Formula; System; Theory; Remark; Result
m-HfO2 (010) slab in vacuum (P21/c, 6 cation layers); 3 H2O(ads) per side per cell, cell area 26 Å²; HSE06 on r²SCAN+rVV10 geometries; "not checked against measurements; some molecules are loosely bound and turn easily; sensitive to the arrangement of H; the k-mesh can miss a band edge"; "energy from the valence band maximum to the vacuum level (average of both surfaces) 6.54 eV; χ (mean of both faces) 0.78 eV; calculated bandgap (counting any surface states) 5.76 eV"
In2O3 (amorphous); O atom (bonded to 3 In at 2.11 to 2.15 Å), pristine structure from quench run 4; r²SCAN with semicore states; "such values missed their lab check; a learned potential made the glass"; C_Q(¹⁷O) 5.52 MHz